Simulation summary

antiperovskite CMgNi$_3$; r²SCAN; shortest Ni–C distance: 1.89 Å; shortest Mg–Ni distance: 2.68 Å
B$_2$CoCr$_2$ (P4/mbm); r²SCAN (remark: metallic, and in good metals electrons carry most of the heat); Pugh's ductility index (B/G): 1.42; speed of longitudinal sound waves: 8.49 km s⁻¹; shear sound velocity: 5.12 km s⁻¹; average elastic wave velocity v$_m$: 5.66 km s⁻¹; Debye temperature θ$_D$: 812 K; lower limit of lattice thermal conductivity: 2.4 W/m-K
GaV4S8 (F-43m); r²SCAN; Pugh's ductility index (B/G): 1.61; speed of longitudinal sound waves: 6.21 km s⁻¹; shear sound velocity: 3.63 km s⁻¹; average elastic wave velocity v$_m$: 4.02 km s⁻¹; Debye temperature θ$_D$: 460 K; lower limit of lattice thermal conductivity: 1.1 W/m-K
EuO$_8$PoV$_2$ (I-4m2); r²SCAN; electric field gradient V$_{zz}$ at Po: -1.91 ×10²¹ V/m²; Po-site field-gradient asymmetry parameter: 0.00
IrPdScSn (F-43m); r²SCAN; interband contribution to ε$_2$ at 0.5 eV: 46; interband contribution to ε$_2$ at 0.75 eV: 59; interband contribution to ε$_2$ at 1 eV: 15; interband contribution to ε$_2$ at 1.25 eV: 6.1; interband contribution to ε$_2$ at 1.5 eV: 12; interband contribution to ε$_2$ at 2 eV: 12
(NH$_4$)$_2$Fe(C$_2$O$_4$)Cl$_3$·2H$_2$O (P2$_1$/m); r2SCAN+U+rVV10; electric field gradient V$_{zz}$ at Fe: 2.14 ×10²¹ V/m²; Fe-site field-gradient asymmetry parameter: 0.46; electric field gradient V$_{zz}$ at C: 3.62 ×10²¹ V/m²; C-site field-gradient asymmetry parameter: 0.46
Ag$_4$Bi$_2$O$_5$ (Pnna); r²SCAN; bulk elastic modulus: 42 GPa
MnSc$_2$Si$_3$ (P6$_3$/mmc); r²SCAN; worst-axis resistivity scaling figure of merit ρ$_0$ × λ: 25.9 ×10⁻¹⁶ Ω m²; charge-current spin polarization P$_j$: 0.0 %